1. B2 CoFe: RPBE (remark: on (110)) RPBE electric double-layer capacitance 20.7 μF/cm², potential of zero charge (RPBE) -0.15 V
2. CrDy₄Ga₁₂ (Im3̄m, no. 229): r2SCAN elastic shear modulus 51 GPa, elastic modulus 126 GPa
3. AlTaO4 (Cmmm): r2SCAN theoretical density 7.29 g cm⁻³, formation energy with respect to competing phases 57 meV per atom, cohesive energy 6.97 eV/atom; vs experimental value: AlTaO4 (alumotantite, Pbcn): density = 7.47 g/cm³
4. Zn2GaO2N (Cmc21): HSE06 enthalpy of formation -1.2 eV/atom
5. ZnC₄N₂H₁₄Cl₄ (P2₁/c, no. 14): r2SCAN+D4 theoretical density 1.97 g cm⁻³, formation energy with respect to competing phases 59 meV per atom
6. NO₁₆P₃Sb₄ (Cm, no. 8): vdW-DF-cx volume 14 Å3/atom
7. Cu23PdO24 (P-1): r2SCAN+U enthalpy of formation -0.8 eV/atom
8. Zn3BeSe4 (P-43m), (110) surface: r2SCAN+rVV10 surface energy per unit area 0.6 J/m^2
9. calcium orthostannate (Pbam, no. 55): an optimally tuned hybrid (PBE-based, with a spin-orbit correction) computed Eg,dir − Eg,fund (OT hybrid functional) 0.08 eV
10. Au₂Nb (P6/mmm, no. 191), (112̄2) slab: r2SCAN surface energy per unit area 1.7 J/m^2
11. L10 manganese aluminum, (110) slab: r2SCAN work function 4.6 eV
12. AgSn4Se8 (R-3m): r2SCAN+rVV10 volume 26 Å3/atom
13. Nb2CuSi2 (C2/m): r2SCAN mean surface energy of the equilibrium morphology 1.88 J/m^2, percentage area of the main crystallographic form in the equilibrium habit 19 %, Wulff shape flatness 1.092, elongation of the Wulff polyhedron 1.03, sphericity Ψ of the equilibrium particle shape 0.94, ΔEf (5 nm particle) -0.304 eV/atom
14. RhScSi (Pnma, no. 62), (112) slab: r2SCAN work function 4.0 eV
15. ordered K₁.₅Na₀.₅Se (Ibam, no. 72): r2SCAN+rVV10 magnetization M 0.0 μB per atom
16. NiSn (P6₃/mmc, no. 194), (101̄0) slab: r2SCAN r2SCAN E_ads(H₂O, molecular) -0.26 eV
17. O₈Ta₂TiZn (P2, no. 3): the study of doping limits (r2SCAN, against HSE06's band edges) upper limit of the Fermi level under n-type doping, measured down from the CBM 0.84 eV, p-type pinning energy relative to the VBM 2.40 eV
18. Sc3AgN (I4/mcm): r2SCAN magnetization M 0.0 μB per atom
19. Ba2Nb2O7 (C2/m), (010) surface: r2SCAN surface energy per unit area 0.5 J/m^2
20. As₃Cd₂PSn₂ (C2, no. 5): the study of doping limits (r2SCAN+rVV10, against HSE06's band edges) upper limit of the Fermi level under n-type doping, measured down from the CBM -0.65 eV, p-type pinning energy relative to the VBM -0.03 eV
21. Be₃SiZr₂ (Fmmm, no. 69): r2SCAN magnetization M 0.0 μB per atom
22. PdRh₂Ta (I4/mmm, no. 139), (112) slab, slab: large: r2SCAN energy of fluorine adsorption with the regularized-restored SCAN (r²SCAN) functional -1.639 eV
23. PdPt₂Si (Cmcm, no. 63), (010) slab: r2SCAN work function 5.1 eV
24. cesium bismuthide (Fm3̄m, no. 225): r2SCAN+rVV10 enthalpy of formation -0.5 eV/atom
25. rock-salt MgS (Fm-3m): r2SCAN+rVV10 bulk modulus 82 GPa; vs experimental value: bulk modulus = 78.9 GPa
26. Al₉Co₂Na (P6/mmm, no. 191): r2SCAN enthalpy of formation -0.3 eV/atom
27. Ba₄Cu (C2/m, no. 12): r2SCAN+rVV10 (remark: the magnetic order is undecided) maximum magnetic moment on an individual atom 0.11 Bohr magnetons, spontaneous magnetization 0.01 T, absolute DOS spin polarization at EF 0.00 %
28. HgNZr₂ (P6₃/mmc, no. 194): r2SCAN enthalpy of formation -1.2 eV/atom
29. Mn15SnO4F24 (Cm): r2SCAN+U elastic shear modulus 32 GPa, elastic modulus 87 GPa
30. Al₁₁Mg₁₇Si (Cm, no. 8): r2SCAN enthalpy of formation 0.0 eV/atom
31. Heusler AlFe₂V, (100) slab, ISPIN = 1: r2SCAN+rVV10 (remark: may be polar) surface energy per unit area 4.2 J/m^2
32. Cu₄Hf₃ (I4/mmm, no. 139): r2SCAN bulk modulus 140 GPa